First-principles data

[DFT-r2SCAN] InScAlN3 (P3m1), neutral N-site vacancy (next to 3 In and 3 Sc), 24-atom cell, from the pure elements: formation energy E_f = 3.35 eV
[DFT-r2SCAN] NaScNCl (R3m), neutral N-site vacancy, 52-atom cell, from the pure elements: formation energy E_f = 4.67 eV